Calculated properties

Ni8Pt3Fe (P2/m, monoclinic) (under biaxial strain of -3% in the (100) plane) was studied in PBEsol+DMFT, where its largest paramagnetic-state d-shell local moment at long times equals 2.565 Bohr magnetons and its highest instantaneous on-site magnetic moment of the d electrons equals 2.796 Bohr magnetons.